- ZnInGaO4 (indium gallium zinc oxide) (#160), Fe_Ga, ordered structure, charge state +1, 4 unpaired electrons, free-carrier scattering neglected, defect concentration 1 × 10²⁰ cm⁻³: HSE06 (partly with r2SCAN force constants) + T-matrix and Boltzmann transport (remark: the same calculation in r2SCAN missed its lab check on dopants that give free carriers; the defect's scattering is probably a little low; leaves out scattering by the defect's spin or reorientation; the change in the bonds probably reaches beyond the atoms calculated; the real, disordered material conducts heat much less well) lattice thermal conductivity at 300 K (along c) 17.4 W/(m K)
- 4H-silicon carbide, Er_Si, 4H polytype, quasi-cubic Si site, q = +1, spin moment 2 μ_B, defect density 1e20 cm⁻³, without phonon-carrier scattering, isotropic average: r2SCAN + T-matrix and Boltzmann transport (remark: this method missed its lab check on dopants that give free carriers; the defect's scattering is probably a little low; leaves out scattering by the defect's spin or reorientation; rough, as its electronic state depends on the k-points; sensitive to a small gap between the defect's levels) lattice thermal conductivity at 300 K (with only the defect's force-constant change) 174 W/(m K)